Computed values

We ran PBEsol+SOC on ordered LaCoGe0.5Si0.5 (space group P4mm, no. 99) and found that its magnetic moment is 0.14 μ_B/atom.